| Crystal | Symmetry | Case | Functional | Remark | Result |
|---|---|---|---|---|---|
| a-Si₃N₄ surface bearing 4.3 NH₂ groups and 4.3 NH groups per nm² | - | reaction Ru(tmm)(CO)3 → Ru(tmm)(CO)2* + CO (Ru(tmm)(CO)3 = tricarbonyl(trimethylenemethane)ruthenium) at a full inhibitor layer of HCOOH (bound by HCOOH + NH2* → CHO2* + NH3; 4.3 per nm²), 1.16 nm² supercell | r²SCAN+rVV10 | not checked against measurements; an unconfirmed saddle; its edge-sharing tetrahedra may be unusually reactive; one patch of a glass that a learned potential made; the slab has a lower form | transition-state energy (relative to the separated reactants) 1.16 eV; activation barrier (from the adsorbed state) 1.79 eV; shift of the transition-state energy by the inhibitor (inhibited less uninhibited surface, each at its best site) 0.24 eV |
| N₂H₄ on Ru(0001) | - | - | detailed balance with unit sticking on RPBE//rev-vdW-DF2 | the same calculation in rev-vdW-DF2 missed its lab check on binding energies | log10 of the desorption rate constant in s⁻¹ (200 °C) 9.5; log10 of the desorption rate constant in s⁻¹ (300 °C) 10.8; log10 of the desorption rate constant in s⁻¹ (400 °C) 11.7 |
| the 180° domain wall on (010) in polar orthorhombic (Pca21) ZrO2 | - | with the tetragonal pattern kept and the polar layers in register, at -1% biaxial strain across the polar axis | DFT (PBEsol) | not checked against measurements | change in polarization across the wall (with oxygen staying in its cation tetrahedron) 115.4 μC/cm² |
| the gas-phase protolysis Si(CH3)4 + HCOOH → Si(CH3)3(OCHO) + CH4 | - | - | ωB97M-V//ωB97X-D3(BJ) | - | reaction enthalpy at 298 K -109.7 kJ/mol; Gibbs energy of reaction at 100 °C and 1 bar -106.5 kJ/mol; Gibbs energy of reaction at 200 °C and 1 bar -105.2 kJ/mol; Gibbs energy of reaction at 300 °C and 1 bar -103.8 kJ/mol; Gibbs energy of reaction at 400 °C and 1 bar -102.3 kJ/mol |
| gas-phase dissociative ionization e⁻ + SnH3Me → SnH2Me + H⁺ + 2 e⁻ | - | - | r²SCAN-D4//ωB97X-D3(BJ) | not checked against measurements | thermochemical threshold energy at 0 K 16.72 eV |
| C54 TiSi₂ (201) twin boundary | - | a < b < c setting | LAK + Landauer transport | the same calculation in r2SCAN missed its lab check on pure metals' clean boundaries | specific resistance 2.26 fΩ m²; mean electron reflection probability 60.0 %; Landauer conductance per area 0.2659 ×10¹⁵ S/m² |
| gaseous Ta(SiMe3)F4⁻ | - | doublet, anion of: tetrafluoro(trimethylsilyl)tantalum | ωB97X-D3(BJ) | - | largest F-Ta-Si angle 111 degrees |
| glassy InGaZnO₄ | - | O atom (neighbours Ga at 1.89 Å (which has 4 O), In at 2.12 Å (6 O), Zn at 2.17 Å (4 O), In at 2.19 Å (5 O); 2.78 Å from the defect) at an O vacancy (charge 0; the missing O was bonded to 1 In, 1 Ga and 2 Zn; nearest metals In at 1.7 Å, Zn at 1.9 Å, Zn at 2.1 Å, Ga at 2.6 Å and In at 3.3 Å) | r²SCAN with half a core hole | such values missed their lab check; a learned potential made the glass | shift of the onset of the O K-edge absorption (relative to the same atom without the defect) -0.21 eV; shift of the centroid of the O K-edge absorption (relative to the same atom without the defect) -0.13 eV |
| AsGa | F4̄3m | tensile axis ∥ [211], all other σ_ij = 0 | r2SCAN meta-GGA | - | Young's modulus (at small strain) 121 GPa |
| Si dangling bond (backed by two O and one Si) with added H near the interface of SiO2 on Si(001) (model 2) | - | depth in a-SiO₂ = 0.9 Å, relative to interface 1 | r2SCAN meta-GGA | one site in one model; a nearby site is lower; a lower state of another sort isn't counted; a lower structure may be missing; the same calculation in HSE06 missed its lab check | binding energy (positive if bound) relative to a free H atom (charge 0 before and after) 3.75 eV |
| chlorinated m-HfO₂(1̄11), Cl areal density 9.2 × 10¹⁴ cm⁻² | - | ligand transfer Cl* + Zn(C2H5)2 → C2H5* + ZnCl(C2H5), which hands C2H5 to a top Hf atom (originally bonded to 4 O and 3 Cl), 1.31 nm² surface cell | HSE06-D3(BJ)//r²SCAN+rVV10 | not checked against measurements; includes the strain of a crowded layer | adsorption energy before reaction (negative if bound) -0.68 eV |
| rutile GeO₂ | P4₂/mnm | C dopant on an O site (CO) | r2SCAN meta-GGA | - | unpaired electrons (charge 0) 0.0; unpaired electrons (charge -1) 1; local moment on the C atom (charge -1, in its PAW sphere) 0.46 μB |
| B₂H₆ on Si-CH₃-terminated α-cristobalite SiO₂(101) (4.9 Si-CH₃ per nm²) | - | molecular adsorption, coverage 0.61 nm⁻² | HSE06-D3//r²SCAN+rVV10 | not checked against measurements | adsorption energy (negative if bound) -0.26 eV |
| gas-phase reaction InH2(OiPr) → InH + iPrOH | - | - | transition-state theory on PBE0-D3(BJ) | not checked against measurements | log10 of the high-pressure rate constant in s⁻¹ (200 °C) -5.7; log10 of the high-pressure rate constant in s⁻¹ (300 °C) -2.4; log10 of the high-pressure rate constant in s⁻¹ (400 °C) -0.1 |
| clean AlN(11-20) | - | reaction Si (adatom) + Al (top layer) → Si (top layer) + Al (adatom) (incorporation of an adatom), 1.07 nm² cell | r²SCAN+rVV10 | not checked against measurements; includes a rearrangement of the surface | incorporation energy (negative if favourable) -0.43 eV |
| isolated neutral B–S atom pair | - | CM-frame energies, classical scattering off the repulsive wall of the lowest electronic state found | scalar-relativistic LDA | not checked against measurements | momentum-transfer cross section (at 100 eV) 1.84 Å²; momentum-transfer cross section (at 300 eV) 0.895 Å²; momentum-transfer cross section (at 1000 eV) 0.362 Å²; momentum-transfer cross section (at 3000 eV) 0.129 Å² |
| single silver adatom on the clean tantalum-terminated (0001) surface of θ-TaN | - | - | r²SCAN+rVV10 | this method missed its lab check on metal adatoms; the program warned about an electronic state; the slab's magnetism may be an artefact | adsorption energy from the free atom (negative if bound) -3.477 eV |
| O vacancy with 2 added H atoms near the amorphous HfO₂/amorphous InGa₃Zn₂O₈ interface | - | depth in a-InGa₃Zn₂O₈ = 1.4 Å, relative to interface 1 | HSE06 hybrid DFT | one site in one model; includes a wider rearrangement of the stack; a lower structure may be missing; the passivant doesn't stay bonded at the defect; not checked against measurements | binding energy (positive if bound) relative to 2 free H atoms (charge +2 before and after) 5.85 eV; binding energy (positive if bound) relative to 2 free H atoms (Fermi level at the VBM of amorphous InGa3Zn2O8) 12.28 eV; binding energy (positive if bound) relative to 2 free H atoms (Fermi level at mid-gap of amorphous InGa3Zn2O8) 9.42 eV; binding energy (positive if bound) relative to 2 free H atoms (Fermi level at the CBM of amorphous InGa3Zn2O8) 6.56 eV |
| amorphous Al₂O₃ surface bearing 7.2 OH groups per nm² | - | MoCl5 adsorbed on a full inhibitor layer of hexafluoroacetylacetone (enol) (bound by Hhfac + OH* → C5HO2F6* + H2O; 2.7 per nm²), 1.11 nm² supercell | transition-state theory on optB88-vdW//r²SCAN+rVV10 | not checked against measurements; one patch of a glass that a learned potential made; the slab has a lower form; with estimated vibrations | log10 of the rate constant of molecular desorption in s⁻¹ (250 °C) 11.7; log10 of the rate constant of molecular desorption in s⁻¹ (400 °C) 12.8 |
| diamond cubic Si | Fd-3m | interstitial Mg, in the lowest form on its migration path | DFT (PBEsol) | the same calculation in r2SCAN missed its lab check | relaxation volume (charge +2, Fermi level at the valence band top) 14.2 Å³; relaxation volume (charge +2, Fermi level at the conduction band bottom) 8.2 Å³ |
| dissociative electron capture by gaseous GeCl₂(NH₂)₂ to give GeCl(NH₂)₂⁻ and atomic chlorine | - | - | r²SCAN-D4//ωB97X-D3(BJ) | not checked against measurements | thermochemical threshold energy at 0 K 1.71 eV |
| reaction Mo(EtCp)2* → Mo(cyclo[C(CHCH3)CHCHCHCH])(EtCp)* + H* on Mo(110) | - | - | optB88-vdW//rev-vdW-DF2 | this method puts whole depositions too far uphill | reaction energy (each species adsorbed separately) -0.51 eV |
| methyl-terminated OSG (SiCOH) with Me/Si ≈ 0.67 (Si₂₇C₁₈O₄₅H₅₄ cell) | - | reaction Si-O + HCl → Si-Cl + H-O of one molecule with one Si-O bond, a single 1.63 Å bond, picked for its low TS energy, between the attacked Si (bound to 3 O, 1 C) and the leaving O (bound to 2 Si, bond angle 140°) | PBE0-D3(BJ) on r²SCAN+rVV10 geometries | the glass is a bond-switching model | calculated gap of the cell at Γ (before the molecule comes) 7.88 eV; calculated gap of the cell at Γ (with the molecule beside it, before it reacts) 7.98 eV; calculated gap of the cell at Γ (at the transition state) 7.41 eV; calculated gap of the cell at Γ (in the product) 7.90 eV |
| polar orthorhombic (Pca21) Hf0.5Zr0.5O2 with Gd on 6.25% of the cation sites, Ti on 3.12% of the cation sites and compensating vacancies on 1.56% of the O sites | - | stress-free, one quasi-random Zr15Hf14Gd2TiO63 cell, uniform polarization reversal through the tetragonal structure | HSE06 on r²SCAN+rVV10 geometries | not checked against measurements | switching barrier 32.1 meV per formula unit |
| AlCo | Pm3̄m | free-standing (110) nanofilm (thickness 1.2 nm), 6 layers of atoms, upper face decorated with ordered nitrogen adatoms at an areal density of 8.9 nm⁻² | RPBE on rescaled PBEsol geometries | not checked against measurements | adsorption energy per N atom (against ½ N2, negative if bound, without zero-point energy) 0.57 eV |
| amorphous mixed oxide of indium, gallium and zinc in the atomic proportions 1:1:2 | - | Ga atom (neighbours O at 1.82, 1.83, 1.85 and 1.88 Å; nearest metal Ga at 3.11 Å; 4.9 Å from the defect) at an O vacancy (charge +1; the missing O was bonded to 1 In, 1 Ga and 2 Zn; nearest metals Zn at 2.2 Å, Ga at 2.3 Å, In at 2.5 Å, Zn at 2.7 Å and Zn at 2.9 Å) | LAK on r²SCAN geometries | not checked against measurements; a learned potential made the glass; the isotropic part lacks core polarization; this form is never the stable one in HSE06 | isotropic ⁶⁹Ga hyperfine coupling 40.1 MHz; principal ⁶⁹Ga hyperfine value (smallest in size) 38.1 MHz; principal ⁶⁹Ga hyperfine value (middle in size) 38.3 MHz; principal ⁶⁹Ga hyperfine value (largest in size) 43.9 MHz |
| gaseous IrF3⁺ | - | doublet, cation of: iridium trifluoride | ωB97X-D3(BJ) | a ground state's spin is unsure | zero-point energy 0.182 eV |
| the reaction CH2NC* → CH2* + CN* on Cu(111) | - | - | rev-vdW-DF2 | - | N-C distance in the transition state (breaking bond) 1.98 Å; magnitude of the transition state's imaginary frequency (rigid slab) 405 cm-1; net Bader charge on the adsorbate in the transition state -0.74 e; zero-point correction to the forward barrier -0.09 eV |
| 4H-CSi | - | Sc–C defect pair (Sc_Si–Cᵢ), 4H, q = +1, Cs symmetry | HSE06 at r²SCAN's lattice | - | bond length C-C (at the defect) 1.254 Å |
| the reaction Ti(N(CH3)2)2Cl* → Ti(N(CH3)2)2* + Cl* on Al-terminated γ-TiAl(110) | - | - | rev-vdW-DF2 | - | Ti-Cl distance in the transition state (breaking bond) 3.40 Å; magnitude of the transition state's imaginary frequency (rigid slab) 63 cm-1; net Bader charge on the adsorbate in the transition state -1.35 e; zero-point correction to the forward barrier -0.04 eV |
| bare W(110) surface | - | reaction SiH2(NEt2)2 → SiH(NEt2)2* + H* (SiH2(NEt2)2 = bis(diethylamino)silane) at a full inhibitor layer of (dimethylamino)trimethylsilane (bound by SiMe3(NMe2) → SiC5H14N* + ½ H2; 2.0 per nm²), 1.48 nm² supercell | r²SCAN+rVV10 | not checked against measurements; the inhibitors move aside, over an unknown barrier | reaction energy (from the separated reactants to the adsorbed products) -1.70 eV |
| gaseous CaMe2 | - | name: dimethylcalcium | r²SCAN-D4//ωB97X-D3(BJ) | not checked against measurements | vertical ionization energy 6.88 eV; adiabatic ionization energy 6.75 eV; vertical electron affinity 0.58 eV; adiabatic electron affinity 0.74 eV; anion vertical detachment energy 0.74 eV |